DFT results

TASK predicts that an N vacancy near the interface of SiO2 on Si3N4 (5.0 Å into the amorphous Si3N4 from interface 2, at a site bonded to 3 Si) (remark: one site in one model; the glass itself may hold the carrier; the same calculation in HSE06 missed its lab check) has an E(+1/-1) − EV, with EV of amorphous Si3N4 of 0.94 eV.